Simulation summary

Al2GeS [I-42d] was studied in r2SCAN, where its bulk/shear modulus ratio equals 1.81, its speed of sound (longitudinal) equals 6.31 km s⁻¹, its transverse wave speed c_T equals 3.56 km s⁻¹, its average speed of sound equals 3.96 km s⁻¹, its θ_D equals 421 K and its κ_min equals 0.95 W/(m·K).

Y8CTe3S3 [R-3m] was studied in r2SCAN+rVV10 (remark: metallic, and in good metals electrons carry most of the heat), where its bulk/shear modulus ratio equals 1.57, its speed of sound (longitudinal) equals 5.06 km s⁻¹, its transverse wave speed c_T equals 2.97 km s⁻¹, its average speed of sound equals 3.29 km s⁻¹, its θ_D equals 334 K and its κ_min equals 0.71 W/(m·K).

K2SO3 [P-3m1] was studied in r2SCAN, where its bulk/shear modulus ratio equals 2.85, its speed of sound (longitudinal) equals 4.46 km s⁻¹, its transverse wave speed c_T equals 2.18 km s⁻¹, its average speed of sound equals 2.45 km s⁻¹, its θ_D equals 280 K and its κ_min equals 0.72 W/(m·K).

Within r2SCAN, Ti5Fe4Ni [P4/mmm] (remark: metallic, and in good metals electrons carry most of the heat) is found to have a bulk/shear modulus ratio of 1.64, a speed of sound (longitudinal) of 5.86 km s⁻¹, a transverse wave speed c_T of 3.40 km s⁻¹, an average speed of sound of 3.77 km s⁻¹, a θ_D of 476 K and a κ_min of 1.3 W/(m·K).

Within r2SCAN, Y11Sn10 [I4/mmm] (remark: metallic, and in good metals electrons carry most of the heat) is found to have a bulk/shear modulus ratio of 1.76, a speed of sound (longitudinal) of 4.34 km s⁻¹, a transverse wave speed c_T of 2.47 km s⁻¹, an average speed of sound of 2.74 km s⁻¹, a θ_D of 270 K and a κ_min of 0.57 W/(m·K).

ikunolite (Bi4S3) was studied in r2SCAN+rVV10 (remark: metallic, and in good metals electrons carry most of the heat), where its bulk/shear modulus ratio equals 2.27, its speed of sound (longitudinal) equals 2.74 km s⁻¹, its transverse wave speed c_T equals 1.44 km s⁻¹, its average speed of sound equals 1.61 km s⁻¹, its θ_D equals 157 K and its κ_min equals 0.34 W/(m·K).

Within r2SCAN, YMnZn11 [C2/m] (remark: metallic, and in good metals electrons carry most of the heat) is found to have a bulk/shear modulus ratio of 1.60, a speed of sound (longitudinal) of 4.84 km s⁻¹, a transverse wave speed c_T of 2.83 km s⁻¹, an average speed of sound of 3.14 km s⁻¹, a θ_D of 377 K and a κ_min of 0.95 W/(m·K).

Mg2ZrS4 [P4_122] was studied in r2SCAN, where its bulk/shear modulus ratio equals 2.65, its speed of sound (longitudinal) equals 6.03 km s⁻¹, its transverse wave speed c_T equals 3.02 km s⁻¹, its average speed of sound equals 3.39 km s⁻¹, its θ_D equals 362 K and its κ_min equals 0.86 W/(m·K).